| crystal | case | functional | remark | Pd 3d5/2 binding energy (referenced to the Fermi level, calibrated to one measured line) [eV] | ΔBE(Pd 3d5/2) vs. the substrate peak [eV] |
|---|---|---|---|---|---|
| adsorbate-free Pd (111) facet | surface Pd atom (bonded to H and 9 Pd, and to Si of the adsorbate; 0.1 Å above the adsorbate-free surface's top heavy atom) beside reacted SiH4 (split into SiH (on Pd) and 3 × H (on Pd)), at a coverage of 0.95/nm² | RPBE ΔSCF on r2SCAN+rVV10 geometries | its lab check passed, but had no case like this; other products may be lower | 336.01 | 0.93 |